Simulation summary

formula & space group & functional & remark & effective mass of electrons [m_0] \\
\hline
Au1 Cs3 O1 & Pm-3m & TASK & - & 0.49 \\
CdHgC4N4Se2S2 & C2 & r²SCAN & - & 1.27 \\
Ag1 H3 Rb1 & I4/mmm & GGA-PBEsol & - & 0.37 \\
Br2 Li1 O4 Sb3 & Amm2 & r2SCAN+D4 & - & 0.57 \\
H2 O1 S1 Se2 Y2 & Pm & LDA & - & 1.07 \\
Cl4 I2 Tl2 Zr1 & C2/m & rSCAN & - & 1.75 \\
Al4GaPAs4 & R3m & GGA-PBEsol & - & 0.33 \\
Cs2ZnCl4 & I4/mmm & BEEF-vdW & - & 0.56 \\
Nb2 O6 Sr1 & C2/m & r2SCAN+D3(BJ)-ATM & - & 1.14 \\
ordered BaZr0.5Ti0.5N2 & P4mm & r²SCAN & - & 0.33 \\
Al7 As3 P2 Sb2 & R3m & GGA-PBEsol & - & 0.34 \\
Be3 Cd1 Se1 Te3 & R3m & r²SCAN & doubtful & 0.38 \\
ordered IrPTe0.75S0.25 & R3 & r²SCAN & - & 0.70 \\
Ag2ZnGeS4 & I-42m & r2SCAN+SOC & - & 0.18 \\
RbCuS & I4/mmm & r²SCAN & - & 0.57 \\
Al1 F6 Rh1 & R-3 & WC & - & 4.54 \\
Be1 S2 Se1 Te1 Zn3 & Amm2 & EV93 & - & 0.23 \\
As1 Ca3 Na3 Sb2 & P-62m & GGA-PBEsol & doubtful & 0.19 \\
ordered AuAl0.5Ga0.5S2 & I-4 & r²SCAN & - & 0.14 \\
ordered Cd0.5Hg0.5S0.25Se0.25Te0.5 & Amm2 & HSE06 & - & 0.06 \\
Al2 Ba1 Mo1 O9 Sr2 & P-3m1 & r²SCAN & - & 1.13 \\
InGaAl2N4 & P-42m & LDA & - & 0.21 \\
In1 N4 Sc2 Y1 & Pmmm & LAK & - & 0.36 \\
ordered CdSnP1.5Sb0.5 & C2 & HISS & - & 0.09 \\